DFT results

compound, symmetry, theory, calculated band gap [eV], experiment
Y4Mg3Mn2, P2/m, r²SCAN, 0.0, -
La2MgMnSe5, Cmc21, HSE06, 1.7, -
Gd4Se3S4, C2/m, HSE06, 2.6, -
Rb4ThO4, C2/m, HSE06, 2.3, -
CaRu3O12, R3c, HSE06, 0.0, -
C13H17FO3S, P21, HSE06, 5.1, -
C6H22CuN4O8, P-1, HSE06, 4.0, -
HfNiCu4, F-43m, r²SCAN, 0.0, -
Li2NpBr6, P-31c, r²SCAN+rVV10, 1.7, -
Ru5Ir7, Cm, r²SCAN, 0.0, -
WTe2, R3m, HSE06, 1.4, "WTe2 (1T', 6-layer polytype): band gap = 0.06 eV (quantum spin Hall monolayer on bilayer graphene/6H-SiC, scanning tunneling spectroscopy)"
Co3Ti3Te2O16, Cm, HSE06, 1.7, -
C16H13BrN2O2, P-1, HSE06, 4.8, -
CdNi(TeO3)2, P1, HSE06, 3.8, -
MgMnIn4S8, R3m, HSE06, 1.1, -
BiS, Pnma, HSE06, 0.6, -
EuCoP2O7, P-1, r²SCAN+U, 0.1, -
CuAu3Zn, C2/c, HSE06, 0.0, -
Rb8H3Cl4F, R-3m, HSE06, 4.8, -
K2MoO4, C2/m, HSE06, 5.9, -
Ba2NpO4, I4/mmm, HSE06, 2.7, -
RbBaUSe4, I4mm, HSE06, 1.6, -
CaMgInSn, Pmmm, r²SCAN, 0.0, -
TaMo3, P4/nmm, r²SCAN, 0.0, -